Crystal, Space group, Case, Method, Average nearest-neighbor distance ⟨dNN⟩ [angstrom], Extent of the slab's atomic coordinates along the surface normal [angstrom], Minimum distance between any two atoms [angstrom]
η-AuSn4, Ccce, "(001) surface, 13.0 Å film", r²SCAN, 2.785, 11.64, 2.715
BaSrCrO4, P21/m, "(010) surface, 5.8 Å film", HSE06, 1.969, 4.971, 1.720